Calculated properties

B2 RuAl (Pm-3m) by LDA (remark: without LO-TO splitting) => maximum zone-center phonon frequency (no LO-TO splitting) 327 1/cm
Cs2KMoBr6 (Fm-3m) by r²SCAN (remark: without LO-TO splitting) => maximum zone-center phonon frequency (no LO-TO splitting) 223 1/cm